Computed values

Sn5GeSiC in Pm, #6 by optB88-vdW => average DOS within approximately ±0.4 eV of the Fermi level 0.267 states/eV per atom
Pt10PbGe (platinum lead germanide) in P-1, #2 by DFT-PBEsol => average DOS within approximately ±0.4 eV of the Fermi level 0.766 states/eV per atom
AuGeSb in P3m1, #156 by rev-vdW-DF2 => average DOS within approximately ±0.4 eV of the Fermi level 0.459 states/eV per atom
TaNb2W3 intermetallic in P4/mmm, #123 by HISS+SOC => average DOS within approximately ±0.4 eV of the Fermi level 0.625 states/eV per atom
VRh intermetallic in P4/mmm, #123 by DFT-HSE06 => average DOS within approximately ±0.4 eV of the Fermi level 0.811 states/eV per atom
Pd3PtAg2Ga2 intermetallic in I4mm, #107 by DFT-PBEsol => average DOS within approximately ±0.4 eV of the Fermi level 0.280 states/eV per atom, GH 54.65 GPa, modulus of elasticity (Hill average) 147.7 GPa, ω_max(Γ) of the simulation cell 228.8 cm⁻¹, excess enthalpy over a mechanical mixture of P4/mmm Pt2AgGa and P4/mmm Pd2AgGa -5.035 meV atom⁻¹, Voigt-Reuss-Hill Poisson ratio ν_VRH 0.352
PtNi2Si (platinum nickel silicide) in I4/mcm, #140 by SCAN => average DOS within approximately ±0.4 eV of the Fermi level 0.525 states/eV per atom
Sr4PtAu in P-1 by DFT-PBEsol => average DOS within approximately ±0.4 eV of the Fermi level 0.646 states/eV per atom, ω_max(Γ) of the simulation cell 126.8 cm⁻¹
Mg2ScWS3O3 in P1, #1 by HISS => average DOS within approximately ±0.4 eV of the Fermi level 0.206 states/eV per atom
Zn6S5Se in C2/m, #12 by DFT (LDA) => average DOS within approximately ±0.4 eV of the Fermi level 0.311 states/eV per atom
Hg2Zn3S3Te2 in Cm, #8 by DFT-PBEsol => average DOS within approximately ±0.4 eV of the Fermi level 0.043 states/eV per atom
Nb2Ru in P4/mmm by DFT-PBEsol => average DOS within approximately ±0.4 eV of the Fermi level 0.955 states/eV per atom, ω_max(Γ) of the simulation cell 270.0 cm⁻¹
Hf3TiPd2 in P4mm by v2-sregTM => average DOS within approximately ±0.4 eV of the Fermi level 0.713 states/eV per atom
NiIn in P63/mmc by BLYP => average DOS within approximately ±0.4 eV of the Fermi level 0.547 states/eV per atom
Ca2O2BrCl2 in C2/m, #12 by vdW-DF3-opt2 => average DOS within approximately ±0.4 eV of the Fermi level 0.330 states/eV per atom
AuIn2 in Fm-3m by DFT-PBEsol => average DOS within approximately ±0.4 eV of the Fermi level 0.331 states/eV per atom
Ni3Sn in I4/mmm by DFT-PBEsol => average DOS within approximately ±0.4 eV of the Fermi level 0.919 states/eV per atom
Zr4Mo4Al3Ga intermetallic in Amm2, #38, +1.2% isotropic strain within the (001) plane by DFT (LDA) => average DOS within approximately ±0.4 eV of the Fermi level 0.561 states/eV per atom
Y6Zn3AlGa2 in Immm, +3.6% uniaxial strain along [001] by HISS => average DOS within approximately ±0.4 eV of the Fermi level 0.465 states/eV per atom, strain energy per atom 10.88 meV atom⁻¹, uniaxial stress (tension positive) 4.133 GPa
Nb6Cu3Ag intermetallic in Amm2, #38 by DFT-r2SCAN => average DOS within approximately ±0.4 eV of the Fermi level 0.575 states/eV per atom, ω_max(Γ) of the simulation cell 249.6 cm⁻¹, excess enthalpy over a mechanical mixture of I4/mmm Nb3Cu2 and I4/mmm Nb3Ag2 18.08 meV atom⁻¹
Sn7Ge3Pb2 in P3m1, #156 by LAK => average DOS within approximately ±0.4 eV of the Fermi level 0.105 states/eV per atom
SrMnIrAs2 (strontium manganese iridium arsenide) in F222, #22 by WC => average DOS within approximately ±0.4 eV of the Fermi level 0.535 states/eV per atom, largest local magnetic moment (spin contribution) 2.354 Bohr magnetons
Zr2Zn2Al3In intermetallic in Fmmm, #69 by DFT-PBEsol => average DOS within approximately ±0.4 eV of the Fermi level 0.261 states/eV per atom, GH 77.17 GPa, modulus of elasticity (Hill average) 187.2 GPa, ω_max(Γ) of the simulation cell 335.9 cm⁻¹, excess enthalpy over a mechanical mixture of P4/mmm ZrZnAl2 and P4/mmm ZrZnIn2 21.83 meV atom⁻¹, Voigt-Reuss-Hill Poisson ratio ν_VRH 0.213
Ta5NbC3 (tantalum niobium carbide) in Cm, #8 by HISS => average DOS within approximately ±0.4 eV of the Fermi level 0.275 states/eV per atom, excess enthalpy over a mechanical mixture of P-31m Nb2C and P-31m Ta2C -1.998 meV atom⁻¹